{"compound": "CH3CH(CH3)NCCHNC(CH)CH3* → CH3CH(CH3)NCCHNC(C)CH3* + H* on Al/Co-terminated CoAl(110)", "method": "RPBE//rev-vdW-DF2", "remark": "the program warned about an electronic state", "energy barrier for the surface reaction from the adsorbed initial state [eV]": 0.85}
{"compound": "CHNC on the (10-11) surface of ruthenium", "method": "rev-vdW-DF2", "d_min(C–Ru), adsorbate C to surface Ru [Å]": 2.01, "d_min(N–Ru), adsorbate N to surface Ru [Å]": 2.07, "longest C-N bond length in the adsorbate [Å]": 1.42, "carbon–hydrogen bond length in the adsorbate [Å]": 1.10}
{"compound": "aluminum nitride (AlN)", "system": "C interstitial defect, charge +1, spin 1/2, about Cs symmetry, nucleus: N with 4 Al at 1.86 to 1.91 Å, 3.73 Å from the atom with the most spin, mean of 2 alike", "method": "r²SCAN on HSE06 geometries", "remark": "the sign means little, as η is near 1", "¹⁴N quadrupole coupling constant e²qQ/h [MHz]": 0.36}
{"compound": "gaseous AlMe(NMe2)2⁻", "system": "doublet, anion of: bis(dimethylamido)(methyl)aluminium", "method": "ωB97X-D3(BJ)", "remark": "the ion is at best metastable", "Hirshfeld partial charge on aluminum [e]": 0.15, "Hirshfeld partial charge on the methyl (Me) ligand [e]": -0.34, "min. Hirshfeld charge, single NMe2 ligand [e]": -0.42, "maximum dimethylamido ligand charge (Hirshfeld) [e]": -0.39, "Hirshfeld spin population on the Al atom": 0.70, "net Hirshfeld spin population (α − β) on Me": 0.10}
{"compound": "a-Ta2O5 (4.7 OH/nm²)", "system": "reaction Hf(NMe2)4 → Hf(NMe2)3* + NMe2* (Hf(NMe2)4 = tetrakis(dimethylamido)hafnium), 1.27 nm² cell", "method": "optB88-vdW//r²SCAN+rVV10", "remark": "r2SCAN+rVV10 missed its lab check on barriers; crowded by its periodic images; one patch of a glass that a learned potential made; the slab has a lower form", "reaction barrier from the adsorbed state [eV]": 0.11, "energy of the transition state with respect to the separated reactants [eV]": -2.07}
{"compound": "lone copper adatom at a B step on Cu(111) whose edge has indium in every second site", "method": "transition-state theory on PBEsol with r²SCAN+rVV10's prefactor", "remark": "the same calculation in r2SCAN+rVV10 missed its lab check on barriers; the adatom is metastable, as it's lower once it enters or rearranges the surface; the added element's arrangement is assumed; only a scale, as the barrier is under 3 kT", "single-path rate of terrace migration by hopping at 25 °C [s⁻¹]": 2.6e+11, "single-path rate of terrace migration by hopping at 100 °C [s⁻¹]": 3.9e+11, "single-path rate of terrace migration by hopping at 250 °C [s⁻¹]": 6.2e+11, "single-path rate of terrace migration by hopping at 400 °C [s⁻¹]": 8.1e+11}
{"compound": "fluorinated wurtzite ZnO(10-10), with 11.9 F per nm²", "system": "Mo atom (in ClMoO2; bonded to 2 O and Cl, and to O and F of the surface) of reacted MoO2Cl2 (split into ClMoO2 (on F, O and Zn) and Cl (on Zn)), coverage 0.75 per nm²", "method": "r²SCAN+rVV10", "remark": "the surface is metastable, as it has a lower form; other products may be lower", "Mo-O bond length (min) [Å]": 1.67, "largest bonded Mo–O distance [Å]": 1.74, "molybdenum–chlorine bond length [Å]": 2.28, "bond length between adsorbate Mo and surface O [Å]": 1.90, "bond length between adsorbate Mo and surface F [Å]": 2.25, "height h above the top non-H atom of the adsorbate-free slab [Å]": 0.1}
{"compound": "aqueous cleavage of the Si-O bond of Si(CH2Cl)(OH)2-OSiH3 (a cluster model of a low-k film or a silane's monolayer) by HF", "system": "3 further explicit waters, etchant at 1 mol/L, associative path", "method": "PBE0-D3(BJ)/SMD//B3LYP-D4", "remark": "this method missed its lab check", "Gibbs free energy of the reactant complex relative to the separated reactants at 25 °C [kJ mol⁻¹]": 13.7, "free energy of activation from the separated reactants to the first transition state at 25 °C (Si–F bond formation with 2 hydrogen transfers) [kJ mol⁻¹]": 55.7, "ΔG of the first intermediate (adduct) vs. separated reactants at 25 °C [kJ mol⁻¹]": 53.4, "ΔG of the second intermediate vs. separated reactants (adduct, 25 °C) [kJ mol⁻¹]": 49.7, "free energy of the product complex with respect to the isolated reactants at 25 °C [kJ mol⁻¹]": 12.6}
{"compound": "W (110), bare", "system": "reaction HfCl4 → HfCl3* + Cl* at a full inhibitor layer of p-toluidine (bound by toluidine → C7H8N* + ½ H2; 2.0 per nm²), 1.48 nm² cell", "method": "rev-vdW-DF2//r²SCAN+rVV10", "remark": "not checked against measurements", "E(adsorbed products) − E(separated reactants) [eV]": -0.59}
{"compound": "elementary step cyclo[C(CH2CH2)CHCHCHCH]* + O* -> cyclo[C(CHCH2)CHCHCHCH]* + OH* on the Mo(110) surface", "method": "harmonic transition-state theory on rev-vdW-DF2", "remark": "this method missed its lab check on barriers", "log10 of the forward rate constant in s⁻¹ at 200 °C, per site at unit coverages": 2.9, "log10 of the forward rate constant in s⁻¹ at 300 °C, per site at unit coverages": 4.8, "log10 of the forward rate constant in s⁻¹ at 400 °C, per site at unit coverages": 6.1, "log10 of the reverse rate constant in s⁻¹ at 300 °C, per site at unit coverages": 6.5}
{"compound": "gas-phase dissociation MoCpMe(CO)3⁻ (rearranged) → MoMe(CO)3⁻ + Cp", "method": "ωB97M-V//ωB97X-D3(BJ)", "remark": "not checked against measurements", "reaction energy for dissociation at 0 K [eV]": 2.33}
{"compound": "β-Si3N4 (0001) slab with 6.0 surface NH2 and 6.0 surface NH per square nanometer", "system": "etch step (*N)2(*NH)Si(NH2) + HBr(g) → (*N)2(*NH)SiBr + NH3(g) (HBr replacing NH2), 1.50 nm² cell", "method": "transition-state theory on HSE06-D3(BJ)//r²SCAN+rVV10", "remark": "r2SCAN+rVV10 missed its lab check on barriers; a higher saddle may lie on the way; the saddle covers only a later part of the step", "common logarithm of the reaction frequency per free site in s⁻¹ at 25 °C, gas supplied at 1 Torr": -12.6, "common logarithm of the reaction frequency per free site in s⁻¹ at 250 °C, gas supplied at 1 Torr": -6.1, "common logarithm of the reaction frequency per free site in s⁻¹ at 600 °C, gas supplied at 1 Torr": -2.5, "log10 of the first-order rate constant for the step from the initial state, in s⁻¹, at 25 °C": -20.9, "log10 of the first-order rate constant for the step from the initial state, in s⁻¹, at 250 °C": -6.3, "log10 of the first-order rate constant for the step from the initial state, in s⁻¹, at 600 °C": 1.6}
{"compound": "Si(001)-(2×1):H", "system": "reaction Si3H8(g) + H* → SiH3* + Si2H6(g) (exchange with a surface group; the molecule's Si atom gives one of its own H atoms to the leaving group, and takes the surface's) at a surface Ge atom next to Ge, 2.36 nm² cell", "method": "rev-vdW-DF2//r²SCAN+rVV10", "remark": "not checked against measurements", "energy barrier measured from the adsorbed state [eV]": 1.74, "E_TS − E(separated reactants) [eV]": 1.30, "reverse barrier height with respect to the products in their adsorbed state [eV]": 1.92, "energetic span of the reaction path, desorption included (largest rise from any state to a later one) [eV]": 1.74}
{"compound": "an isolated pair of neutral Mo and Ag atoms", "system": "lowest electronic state found, head-on collision, by centre-of-mass energy", "method": "scalar-relativistic CCSD(T)", "remark": "not checked against measurements", "minimum approach distance at an energy of 1 eV [Å]": 2.063, "minimum approach distance at an energy of 30 eV [Å]": 1.448, "minimum approach distance at an energy of 100 eV [Å]": 1.160, "minimum approach distance at an energy of 300 eV [Å]": 0.922, "minimum approach distance at an energy of 1000 eV [Å]": 0.693}
{"compound": "HiPr-amd adsorbed on Co/Si-terminated CoSi(100)", "system": "HiPr-amd: N,N'-diisopropylacetamidine", "method": "rev-vdW-DF2", "d_min(C–Co), adsorbate C to surface Co [Å]": 2.03, "d_min(N–Si), adsorbate N to surface Si [Å]": 1.75, "d_min(N–Co), adsorbate N to surface Co [Å]": 2.02, "d_max(C-C) within the adsorbate [Å]": 1.53, "longest C-N bond length in the adsorbate [Å]": 1.49}
{"compound": "silicon (Si)", "system": "Zn–H complex (Zn(Si)–H(i)), charge -1, Cs symmetry, local vibrational mode: the highest of 2, mainly a stretch of Si-H", "method": "HSE06 at r²SCAN's lattice", "remark": "rough, as the stretch pulls hard on its neighbours", "harmonic vibrational frequency (64-site supercell, single k-point) [cm^-1]": 2169}